First-principles data

LAK on r²SCAN geometries run on amorphous InGaZnO4, Ga atom (bonded to 4 O at 1.83 to 1.87 Å), defect-free, quenched sample 8 (remark: such values missed their lab check; a learned potential made the glass) finished: quadrupole coupling C_Q of ⁷¹Ga = 11.9 MHz
r2SCAN run on amorphous Ga₂O₃ (a-Ga₂O₃), Ga atom (bonded to 5 O; 3.22 Å from the defect) at an O vacancy (charge +2; the missing O was bonded to 3 Ga; nearest metals Ga at 2.6 Å, Ga at 2.8 Å, Ga at 2.8 Å, Ga at 3.0 Å and Ga at 3.2 Å) (remark: such values missed their lab check; a learned potential made the glass) finished: quadrupole coupling C_Q of ⁷¹Ga = -7.7 MHz, field-gradient asymmetry η = 0.55